a Ba6Au2Al(100) slab (space group Fmmm) (5.7 Å slab) was studied in PBEsol, where its workfunction equals 2.4 eV.
a CaIrO4(010) slab (space group P21/c) (10.3 Å slab) was studied in LDA (remark: doubtful), where its workfunction equals 5.3 eV.
a Nb2Ni7(001) slab (space group C2/m) (11.7 Å slab) was studied in r²SCAN, where its workfunction equals 5.1 eV.
a Fe5Ir(110) slab (space group P4/mmm) (7.9 Å slab) was studied in r2SCAN+rVV10, where its workfunction equals 5.0 eV.